DFT results

| compound | space group | system | method | remark | IP [eV] |
|---|---|---|---|---|---|
| rhombohedral CsO3Cl | #160 | (11-20)-oriented surface, thickness t = 9.5 Å | AM05 | - | 6.18 |
| tetragonal La2Zr2O5Te2 | #139 | (101)-oriented surface, thickness t = 8.1 Å | HISS | - | 3.79 |
| orthorhombic ordered HgSe0.5Te0.5 | #31 | (110)-oriented surface, thickness t = 12.0 Å | HSE | doubtful: the cells may differ in a second way, such as a distortion that only some of them made, so their differences needn't come from the stated change | 5.87 |
| orthorhombic GaSF | #58 | two-dimensional (2D) nanosheet, number of layers: 4 | HSE06+D3 | - | 9.41 |
| MgZn2P2 | - | (11-20) film, about 8 Å thick (on the ordered crystal's own axes), with Cd for the outermost Zn | GGA-PBEsol | - | 4.40 |
| monoclinic CuHgO2 | #12 | (010)-oriented surface, thickness t = 6.0 Å | GGA-PBEsol | - | 5.33 |
| monoclinic In4Ga2Te3Se3 | #8 | two-dimensional (2D) nanosheet, 1-layer slab | LDA | doubtful | 5.39 |
| trigonal Cs2LiIrBr6 | #164 | (11-20)-oriented surface, thickness t = 7.4 Å | GGA-PBEsol | - | 5.12 |
| half-Heusler HfPtPb | F-43m | (110) surface, 4.5 Å film | HISS | - | 4.21 |
| rhombohedral GaAl4AsSb4 | #160 | (11-20)-oriented surface, thickness t = 6.4 Å | HSE | - | 5.34 |
| monoclinic HfSSe | #15 | two-dimensional (2D) nanosheet, 1-layer slab | rMS-RPBEl | - | 5.89 |
| HBiSe2O6 | Cc | sheet, 1 layer | rVV10 | doubtful | 6.16 |
| monoclinic InSbS | #12 | two-dimensional (2D) nanosheet, 1-layer slab | LDA | - | 5.42 |
| elpasolite K2NaCrF6 | - | (110)-oriented surface, thickness t = 11.7 Å | LDA | - | 4.54 |
| hexagonal MgCN2 | #194 | (11-20)-oriented surface, thickness t = 4.9 Å | r²SCAN | - | 5.11 |
| Sr2AsI | - | thin film exposing the (11-20) face, thickness ≈ 9 Å, indices referred to the ordered cell, Sb substituted for the outermost As | LDA | - | 3.95 |